{"formula": "polar orthorhombic (Pca21) Hf0.5Zr0.5O2 with Eu on 12.5% of the cation sites and compensating vacancies on 3.12% of the O sites", "case": "stress-free, one quasi-random Hf14Zr14Eu4O62 cell", "xc": "r2SCAN+rVV10", "effective coordination of Eu atoms": 6.8, "d_mean(Eu), bond length [angstrom]": 2.331, "effective coordination of Hf atoms": 6.5, "d_mean(Hf), bond length [angstrom]": 2.123, "effective coordination of Zr atoms": 6.5, "d_mean(Zr), bond length [angstrom]": 2.143}